First-principles data

crystal	system	method	remark	¹⁷O NMR quadrupolar coupling parameter C_Q [MHz]	EFG asymmetry parameter η
amorphous InGaZnO4 of low density (5.24 g/cm³)	O atom (bonded to 3 In and 1 Zn at 2.08 to 2.27 Å), defect-free, quenched sample 6	r2SCAN	such values missed their lab check; a learned potential made the glass	-2.20	0.64